Q: What does PBEsol + Boltzmann transport with a constant mean free path give for Ga₂InAu₂ (P6₃/mmc) (r2SCAN-relaxed structure) (remark: not checked against measurements)?
A: The transverse orbital magnetoresistance Δρ/ρ (averaged over three axes, with field times mean free path at 100 T nm) is 2.0 %, the transverse orbital magnetoresistance Δρ/ρ (averaged over three axes, with field times mean free path at 1000 T nm) is 44 %, the longitudinal orbital magnetoresistance Δρ/ρ (averaged over three axes, with field times mean free path at 100 T nm) is 0.71 % and the longitudinal orbital magnetoresistance Δρ/ρ (averaged over three axes, with field times mean free path at 1000 T nm) is 12 %.

Q: What does transition-state theory with Eckart tunneling on ωB97M-V//ωB97X-D3(BJ) give for WOCl₄ + HI → WOCl₃I + HCl (gas-phase protonolysis) (remark: this method missed its lab check on rates)?
A: The log10 of the rate constant in cm³ molecule⁻¹ s⁻¹ (100 °C, high-pressure limit) is -21.1, the log10 of the rate constant in cm³ molecule⁻¹ s⁻¹ (200 °C, high-pressure limit) is -19.5, the log10 of the rate constant in cm³ molecule⁻¹ s⁻¹ (300 °C, high-pressure limit) is -18.4 and the log10 of the rate constant in cm³ molecule⁻¹ s⁻¹ (400 °C, high-pressure limit) is -17.5.

Q: What does LAK on r2SCAN geometries give for an H atom (of a hydroxyl; nearest O at 0.974 and 2.07 Å; its O has Ga at 1.96 Å (which has 4 O), Zn at 2.03 Å (4 O), Zn at 2.32 Å (4 O)) at an O vacancy holding two H (charge +2; as one H on metal and a hydroxyl; the missing O was bonded to 1 Ga and 3 Zn; nearest metals Zn at 1.8 Å, Zn at 1.9 Å, Zn at 2.7 Å, Ga at 3.1 Å and In at 3.4 Å) in amorphous InGaZnO4 (remark: such values missed their lab check, which had only other elements; a learned potential made the glass)?
A: The quadrupole coupling C_Q of ²H is 0.272 MHz and the field-gradient asymmetry η is 0.04.

Task: estimate the HISS result for an N vacancy near the interface of Si2N2O on Si(001) (0.7 Å into the amorphous Si2N2O from interface 2, at a site bonded to 3 Si) (remark: one site in one model; one charge is only metastable; the defect moves or rebonds away from this site; the same calculation in HSE06 missed its lab check).
Answer: transition level above valence band of Si (+1/0) 1.51 eV and transition level above valence band of Si (+1/-1) 1.44 eV

Task: estimate the optB88-vdW//rev-vdW-DF2 result for Al(N(CH₃)₂)Cl* on Al/Rh-terminated RhAl(110) (remark: the same calculation in rev-vdW-DF2 missed its lab check).
Answer: formation energy (against Al(s), CH4(g), NH3(g), HCl(g) and H2(g)) -2.04 eV

Task: estimate the PBE0-D3(BJ)//ωB97X-D3(BJ) result for the gas-phase dissociative ionization e⁻ + PbO2 → PbO⁺ + O + 2 e⁻ (remark: not checked against measurements).
Answer: thermochemical threshold energy at 0 K 10.61 eV

Q: What does HSE06-D3//r2SCAN+rVV10 give for SiMe3(NHSiMe3) adsorbed on hydroxylated rutile SnO2(110), with 4.7 terminal OH and 4.7 bridging OH per nm² (adsorbed as the whole molecule, 0.78 per square nanometre) (remark: not checked against measurements; depends on the slab's thickness)?
A: The adsorption energy (negative if bound) is -0.90 eV.

Q: What does PBE0-D3(BJ) give for gaseous TaF4(NEtMe)?
A: The dipole moment is 4.36 D, the HOMO energy is -7.91 eV, the calculated HOMO-LUMO gap is 6.07 eV, the zero-point energy is 313.8 kJ/mol, the standard entropy at 298 K is 469 J/(mol K) and the harmonic wavenumber of the strongest infrared band is 635 cm-1.

Q: What does r2SCAN meta-GGA give for an interstitial Pt atom (Ptᵢ) in zirconium(III) nitride (Fm3̄m) (remark: not checked against measurements; it pushes an atom of N off its site)?
A: The solution energy (against bulk Pt) is 8.09 eV.

Task: estimate the r2SCAN meta-GGA result for an O atom (of a hydroxyl; neighbours In at 2.10 Å (which has 4 O), In at 2.21 Å (6 O); H at 0.983 Å; 0.98 Å from the defect) at interstitial H (charge -1; as a hydroxyl; nearest metals In at 2.6 Å, In at 2.8 Å, In at 2.8 Å, In at 2.9 Å and Ga at 3.0 Å) in a-InGaO (In:Ga = 3:1) (remark: not checked against measurements; a learned potential made the glass; the structure isn't a minimum in HSE06; it may ionize in a larger cell; metals trap two of the electrons, and in HSE06 such forms are almost never as stable as charge +1; includes a lasting rearrangement of the glass; without the cell's charged background, about 0.2 eV higher per unit of positive charge; with the core hole its sign may differ).
Answer: initial-state O 1s binding-energy shift (relative to its element's mean in the defect-free film) -0.01 eV and initial-state O 1s binding-energy shift (relative to the same atom without the defect) -0.08 eV

Task: estimate the GGA-PBEsol result for (Y, Ta):ZrO₂, antipolar orthorhombic Pbca, Y/(all cations) = 6.25%, Ta/(all cations) = 6.25% (0 GPa, Zr₂₈Y₂Ta₂O₆₄ quasirandom supercell, single configuration) (remark: not checked against measurements).
Answer: energy relative to the polar Pca21 phase -11.5 meV per formula unit

Q: What does rev-vdW-DF2 give for CH₃CHCH₂* → CH₂CHCH₂* + H* on Mo(111)?
A: The C-H distance in the transition state (breaking bond) is 1.50 Å, the magnitude of the transition state's imaginary frequency (rigid slab) is 910 cm-1, the net Bader charge on the adsorbate in the transition state is -0.85 e and the zero-point correction to the forward barrier is -0.13 eV.

Q: What does HSE06-D3//r2SCAN+rVV10 give for BuSH adsorbed on bare monoclinic WO3(001) (coverage 0.92 per nm², intact) (remark: not checked against measurements)?
A: The adsorption energy (negative if bound) is -1.31 eV.

Task: estimate the transition-state theory with Eckart tunneling on ωB97M-V//ωB97X-D3(BJ) result for the gas-phase ligand exchange Si(CH3)3(N(CH3)2) + AlH3 → SiH(CH3)3 + AlH2(N(CH3)2) (remark: not checked against measurements; overstated, as the saddle lies below the reactants).
Answer: log10 of the reaction probability per collision (100 °C, high-pressure limit) -4.4, log10 of the reaction probability per collision (200 °C, high-pressure limit) -4.7, log10 of the reaction probability per collision (300 °C, high-pressure limit) -4.9 and log10 of the reaction probability per collision (400 °C, high-pressure limit) -5.0

Task: estimate the HSE06 hybrid DFT result for the H–Ge complex (Hᵢ–Ge_C) in carbon (Fd3̄m) (global-minimum configuration found for each charge state).
Answer: change in formation energy at a hydrostatic volume change of -1.5% (charge +1, Fermi level at the valence band top) 656 meV, change in formation energy at a hydrostatic volume change of +1.5% (charge +1, Fermi level at the valence band top) -645 meV, change in formation energy at -2% biaxial strain in the (001) plane in the most favourable orientation (charge +1, Fermi level at the valence band top) 1679 meV, change in formation energy at +2% biaxial strain in the (001) plane in the most favourable orientation (charge +1, Fermi level at the valence band top) -1262 meV, change in formation energy at -1% strain under uniaxial stress along [110] in the most favourable orientation (charge +1, Fermi level at the valence band top) 362 meV and change in formation energy at +1% strain under uniaxial stress along [110] in the most favourable orientation (charge +1, Fermi level at the valence band top) -385 meV

Task: estimate the r2SCAN+rVV10 result for polar orthorhombic (Pca2_1) Hf₀.₅Zr₀.₅O₂, Nb on 12.5% of cation sites, compensating cation vacancies on 3.12% of cation sites (0 GPa, Zr₁₄Hf₁₃Nb₄O₆₄ quasirandom supercell, single configuration).
Answer: density 7.797 g/cm³ and effective polar phonon frequency 298 cm-1